{"compound": "TiO2(001) (anatase, hydroxylated, terminal OH at 4.7 nm⁻²)", "system": "Ti atom (in Br2HOTi; bonded to O and 2 Br, and to 2 O of the surface) of the adsorbed product of the step O-TiBr3* + H2O → O-TiBr2(OH)* + HBr (earlier: TiBr4 binds at O-H and loses Br as HBr), coverage 0.78 per nm²", "method": "r2SCAN ΔSCF on r2SCAN+rVV10 geometries", "remark": "its lab check passed, but had no case like this; the real surface's full reconstruction is left out; the product may have lower forms; less sure for a transition metal in a compound", "EB(Ti 2p3/2) − EB(substrate Ti 2p3/2) [eV]": -0.62, "Ti 2p3/2 initial-state shift vs. the substrate line [eV]": -0.75, "Ti 2p3/2 XPS shift due to final-state effects, measured from the substrate's own peak [eV]": 0.13}
{"compound": "bare, unpassivated (100) TiN", "system": "surface Ti atom (bonded to 5 N, and to F of the adsorbate; 0.2 Å above the adsorbate-free surface's top heavy atom; one of 3 alike) beside reacted SF4 (split into FS (on Ti) and 3 × F (on Ti)), coverage 0.86 per nm²", "method": "PBEsol ΔSCF on r2SCAN+rVV10 geometries", "remark": "its lab check passed, but had no case like this; other products may be lower", "EB(Ti 2p3/2) − EB(substrate Ti 2p3/2) [eV]": 0.87}